Task: estimate the DFT (r2SCAN) result for TiIr₂Pt (P4/mmm, tetragonal).
Answer: ε1 at 633 nm 25 and absorptive part ε2 of the complex permittivity for 633 nm light 51

Q: What does DFT (r2SCAN) give for PuZn2 (Fd-3m)?
A: The ε1 at 633 nm is -13 and the absorptive part ε2 of the complex permittivity for 633 nm light is 22.